First-principles data

Task: estimate the DD-RSH-CAM, as a correction to r2SCAN result for a (10-10)-oriented surface of SbSi3N3 (space group P63mc, no. 186).
Answer: DD-RSH-CAM ionization potential of the most stable surface 5.86 eV and E_vac − E_CBM (DD-RSH-CAM) 3.14 eV

Q: What does DD-RSH-CAM give for Li6Nb5WOF35 (space group P1, no. 1)?
A: The theoretical DD-RSH-CAM band gap is 9.28 eV.

Q: What does DFT (r2SCAN) give for a neutral vacant nitrogen site in Al5C3N (space group P63mc, no. 186) (N-rich)?
A: The energy of formation is 5.18 eV.

Q: What does DFT (r2SCAN) give for a (211)-oriented surface of ordered InAs0.5P0.5 (space group I-42d, no. 122)?
A: The specific surface energy is 0.76 J/m².

Q: What does hybrid DFT (HSE06) give for Sr7Ir4O15 (space group R32)?
A: The theoretical smallest direct band-gap energy Eg,dir is 1.20 eV.

Task: estimate the G₀W₀@r2SCAN, before the exciton result for TiSn7O16 (space group C2).
Answer: theoretical QP gap Eg (G₀W₀, no e–h interaction) 4.06 eV

Task: estimate the DFT (r2SCAN) result for Mn2TiO6 (space group P42/mnm, no. 136).
Answer: bulk modulus B0 246 GPa

Q: What does DFT (r2SCAN) give for a (110)-oriented surface of Cs2KYH4F2 (space group I4/mmm, no. 139)?
A: The ionization potential (IP) is 3.92 eV.

Q: What does r2SCAN+U give for FeNbO4 (space group Pmma)?
A: The net spin moment is 0.00 μB per atom.

Task: estimate the DFT (r2SCAN) result for a (131)-oriented surface of SrNiCu4 (space group Cmmm, no. 65) (no spin).
Answer: specific surface energy 1.27 J/m²

Q: What does DFT (PBEsol) give for CsYCu2OI4 (space group Pmma)?
A: The density ρ is 5.26 g/cm3.

Task: estimate the hybrid DFT (HSE06) result for CsTaW6S14 (space group P-6, no. 174).
Answer: theoretical E_gap with SO coupling 1.97 eV

Q: What does DFT (r2SCAN) give for TaFeRu2 (space group Fm-3m, no. 225)?
A: The mean atomic volume is 14.5 Å³/atom.

Task: estimate the r2SCAN+rVV10 result for RbSbOF4 (space group P4/m).
Answer: E_form -2.60 eV atom⁻¹

Q: What does DFT (r2SCAN) give for a (101)-oriented surface of V2WS4 (space group P-1, no. 2)?
A: The vacuum work function is 4.78 eV.

Q: What does hybrid DFT (HSE06) give for RbSi3BP4 (space group P21/m)?
A: The theoretical smallest direct band-gap energy Eg,dir is 2.32 eV and the theoretical E_gap with SO coupling is 2.27 eV.

Task: estimate the DFT (r2SCAN) result for GaZr2NS2 (space group P-3m1, no. 164).
Answer: bulk modulus B0 82 GPa

Q: What does the study of a defect (r2SCAN+rVV10, against HSE06's band edges) give for beryllium substituting for aluminum in AlSCl7 (space group Pc, no. 7)?
A: The ΔEf of the defect at midgap under optimal growth conditions for its formation is 0.85 eV.

Task: estimate the DFT (r2SCAN) result for Gd2W3O12 (space group Pbcn, no. 60).
Answer: shear modulus 15 GPa and elastic modulus 40 GPa

Task: estimate the DFT (r2SCAN) result for MgGaAlO4 (space group Imma).
Answer: mean atomic volume 9.7 Å³/atom

Task: estimate the DFT (r2SCAN) result for La3SnC (space group Pnma).
Answer: E_form -0.55 eV atom⁻¹

Q: What does r2SCAN+rVV10 give for a (101)-oriented surface of MgTaF7 (space group Imma, no. 74)?
A: The specific surface energy is 0.44 J/m².

Task: estimate the r2SCAN+rVV10 result for RbAlTi2N4 (space group R-3m).
Answer: mean atomic volume 11.2 Å³/atom

Task: estimate the DFT (r2SCAN) result for Ga16Ge15As8Te8 (space group P3m1, no. 156).
Answer: density ρ 5.14 g/cm3, decomposition energy ΔEd (compound minus competing phases) 102 meV per atom, E_coh per atom 3.28 eV atom⁻¹ and density of states at the Fermi energy 0.01 per eV per atom

Task: estimate the r2SCAN+U result for BeTa12Mo11O48 (space group Fmm2, no. 42).
Answer: mean atomic volume 11.8 Å³/atom

Q: What does DFT (r2SCAN) give for a (001)-oriented surface of MgNi2H3 (space group Cmce, no. 64) (remark: on (001), nearest to Ni)?
A: The r²SCAN barrier height Eb for dissociative chemisorption of gaseous H2 is 0.12 eV, the dissociation barrier of adsorbed H2 (r2SCAN) is 0.00 eV, the ETS for H2 dissociation in r2SCAN is -0.26 eV and the r2SCAN final-state (FS) energy of H2 split into neighbouring adsorbates is -0.57 eV.

Task: estimate the DFT (r2SCAN) result for SrPd2As2 (space group P4/mmm, no. 123).
Answer: net spin moment 0.00 μB per atom

Q: What does hybrid DFT (HSE06) give for Bi7Ge6SbO24 (space group R3, no. 146)?
A: The theoretical smallest direct band-gap energy Eg,dir is 4.78 eV, the theoretical E_gap with SO coupling is 4.29 eV, the density ρ is 6.69 g/cm3 and the decomposition energy ΔEd (compound minus competing phases) is 1 meV per atom.

Task: estimate the r2SCAN+rVV10 result for Ba5CuAs3 (space group P63/mcm, no. 193).
Answer: net spin moment 0.00 μB per atom

Task: estimate the DFT (r2SCAN) result for CrNb4V2SiO20 (space group P2, no. 3).
Answer: E_form -2.63 eV atom⁻¹

Task: estimate the DFT (PBEsol) result for a (212)-oriented surface of Ta6NbVP8 (space group Pmm2, no. 25).
Answer: specific surface energy 2.50 J/m²

Task: estimate the hybrid DFT (HSE06) result for Sr2Si3O8 (space group P-1, no. 2).
Answer: theoretical smallest direct band-gap energy Eg,dir 5.97 eV, theoretical E_gap with SO coupling 5.97 eV, density ρ 2.62 g/cm3 and decomposition energy ΔEd (compound minus competing phases) 34 meV per atom